## hydroxylated monoclinic HfO2(-111), with 2.3 terminal OH and 2.3 bridging OH per nm², surface Hf atom (bonded to 5 O, and to O of the adsorbate; 1.5 Å below the adsorbate-free surface's top heavy atom) beside intact adsorbed HCHO, coverage 0.76 per nm²
r2SCAN ΔSCF on r2SCAN+rVV10 geometries results
remark: its lab check passed, but had no case like this; a bond of the surface opens; less sure for a transition metal in a compound
EB(Hf 4f7/2) − EB(substrate Hf 4f7/2): -0.11 eV
Hf 4f7/2 initial-state shift vs. the substrate line: -0.35 eV
Hf 4f7/2 XPS shift due to final-state effects, measured from the substrate's own peak: 0.24 eV